DFT results

## O8P2SrTi (#12)
DFT (r2SCAN) results
high-frequency dielectric constant: 3.34
index of refraction (n): 1.83
optical anisotropy Δn: 0.098
normal-incidence reflectance below the band gap: 0.086
high-frequency polarizability α_∞: 16.2 Å³ per formula unit
wavenumber of the highest-lying longitudinal polar phonon: 1199 cm⁻¹

## GeSi (P-6m2)
DFT (r2SCAN) results
high-frequency dielectric constant: 12.8
lattice contribution to the permittivity ε_latt: 0.00
index of refraction (n): 3.58
optical anisotropy Δn: 0.175
normal-incidence reflectance below the band gap: 0.317
high-frequency polarizability α_∞: 8.12 Å³ per formula unit

## CuO4Se (#11)
r2SCAN and HSE06 results
high-frequency dielectric constant: 3.40
lattice contribution to the permittivity ε_latt: 3.92
index of refraction (n): 1.84
optical anisotropy Δn: 0.053
normal-incidence reflectance below the band gap: 0.088
high-frequency polarizability α_∞: 7.76 Å³ per formula unit

## Cu2ZnHfS4 (copper zinc hafnium sulfide) (#121)
hybrid DFT (HSE06) results
high-frequency dielectric constant: 6.41
index of refraction (n): 2.53
optical anisotropy Δn: 0.043
normal-incidence reflectance below the band gap: 0.188
high-frequency polarizability α_∞: 24.2 Å³ per formula unit

## GeO3Sr (#221)
DFT (r2SCAN) results
high-frequency dielectric constant: 4.28
lattice contribution to the permittivity ε_latt: 16.1
index of refraction (n): 2.07
optical anisotropy Δn: 0.000
normal-incidence reflectance below the band gap: 0.121
high-frequency polarizability α_∞: 6.86 Å³ per formula unit

## melilite-type Ca2Ge2O7Zn
hybrid DFT (HSE06) results
high-frequency dielectric constant: 2.98
index of refraction (n): 1.73
optical anisotropy Δn: 0.010
normal-incidence reflectance below the band gap: 0.071
high-frequency polarizability α_∞: 15.5 Å³ per formula unit

## Dy2NiMnO6 (P21/c)
r2SCAN+U and HSE06 results
high-frequency dielectric constant: 5.33
lattice contribution to the permittivity ε_latt: 11.0
index of refraction (n): 2.31
optical anisotropy Δn: 0.055
normal-incidence reflectance below the band gap: 0.156
high-frequency polarizability α_∞: 15.2 Å³ per formula unit

## InAl3Te4 (P63mc)
hybrid DFT (HSE06) results
high-frequency dielectric constant: 7.26
index of refraction (n): 2.69
optical anisotropy Δn: 0.322
normal-incidence reflectance below the band gap: 0.210
high-frequency polarizability α_∞: 41.7 Å³ per formula unit

## chalcopyrite BeN2Si
hybrid DFT (HSE06) results
high-frequency dielectric constant: 4.24
index of refraction (n): 2.06
optical anisotropy Δn: 0.007
normal-incidence reflectance below the band gap: 0.120
high-frequency polarizability α_∞: 4.13 Å³ per formula unit

## β-KSiH3 (Pnma)
hybrid DFT (HSE06) results
high-frequency dielectric constant: 3.53
index of refraction (n): 1.88
optical anisotropy Δn: 0.103
normal-incidence reflectance below the band gap: 0.093
high-frequency polarizability α_∞: 8.74 Å³ per formula unit

## Ca2O10Si2TiZr (#2)
hybrid DFT (HSE06) results
high-frequency dielectric constant: 3.52
index of refraction (n): 1.88
optical anisotropy Δn: 0.128
normal-incidence reflectance below the band gap: 0.093
high-frequency polarizability α_∞: 21.1 Å³ per formula unit

## La2ScTiS6 (lanthanum scandium titanium sulfide) (#14)
hybrid DFT (HSE06) results
high-frequency dielectric constant: 7.15
index of refraction (n): 2.67
optical anisotropy Δn: 0.076
normal-incidence reflectance below the band gap: 0.208
high-frequency polarizability α_∞: 35.6 Å³ per formula unit